At the DFT-r2SCAN level, a-Al23Hf9.7Ti4.5O62.8 (remark: a learned potential made the glass) shows a DC dielectric constant of 13.0.
At the r2SCAN+rVV10 level, amorphous antimony-phosphorus-selenium (11 at.% Sb, 8 at.% P and 81 at.% Se) (remark: a learned potential made the glass) shows a mass density (ρ) of 4.372 g/cc, an elastic modulus (E) of 16.5 GPa, an average bond distance of 2.426 Å and a formation energy of -0.00454 eV/atom.
According to r2SCAN+rVV10, a-Hf23Sc12.4O64.6 (remark: a learned potential made the glass) has a mass density (ρ) of 7.638 g/cc, an elastic modulus (E) of 132 GPa, a mean number of nearest neighbours around a cation of 6.09, an average bond distance of 2.097 Å and a formation energy of -3.75 eV/atom.
According to r2SCAN+rVV10, amorphous Zr62Al20Ge18 oxide (remark: a learned potential made the glass) has a mass density (ρ) of 4.956 g/cc, an elastic modulus (E) of 135 GPa, a mean number of nearest neighbours around a cation of 5.79, an average bond distance of 2.037 Å and a formation energy of -3.22 eV/atom.
At the r2SCAN+rVV10 level, a-Ba16.9Bi16.5La10O56.6 (remark: a learned potential made the glass) shows a mass density (ρ) of 6.465 g/cc, an elastic modulus (E) of 39.4 GPa, a mean number of nearest neighbours around a cation of 5.25, an average bond distance of 2.487 Å and a formation energy of -2.43 eV/atom.
According to r2SCAN+rVV10, a-Zr23.6Al11.6O64.7 (remark: a learned potential made the glass) has a mass density (ρ) of 4.855 g/cc, an elastic modulus (E) of 139 GPa, a mean number of nearest neighbours around a cation of 5.89, an average bond distance of 2.050 Å and a formation energy of -3.51 eV/atom.
According to r2SCAN+rVV10, amorphous tin-germanium-tellurium (15 at.% Sn, 14 at.% Ge and 71 at.% Te) (remark: a learned potential made the glass) has a mass density (ρ) of 5.703 g/cc, an elastic modulus (E) of 21.2 GPa, a mean coordination number ⟨r⟩ of 2.75, an average bond distance of 2.835 Å and a formation energy of 0.000213 eV/atom.
At the r2SCAN with HSE06's shift level, a-Zn20.2Zr11.5Ga6.6Sn2.9O58.8 (remark: a learned potential made the glass) shows a real part of the refractive index at 633 nm of 2.062.